Formula, Symmetry, Case, Functional, Remark, Result
Cu2InAlS4, I-4, "Co-on-Cu substitution, Wyckoff position 2a at (0, 0, 0), chemical potentials most favourable to the defect", r²SCAN with HSE06 band edges, further charges may be stable, midgap formation energy 0.20 eV
CaIn2P2, P63/mmc, "(10-10) surface, ending in In (out of InP) over P (out of InP) and Ca", r2SCAN, -, outward relaxation of surface In atoms relative to the slab center -0.54 Å
K4Er3ScO8, R-3m, vacancy on the Er sublattice, r²SCAN with HSE06 band edges, -, emission FWHM at 300 K for electron capture in charge state -2 0.63 eV
CaY2S4, Pnma, Y-on-Ca antisite defect, HSE06, further charges may be stable, (+/0) defect level above the top of the valence band 2.43 eV; (+/0) defect level below the bottom of the conduction band 0.03 eV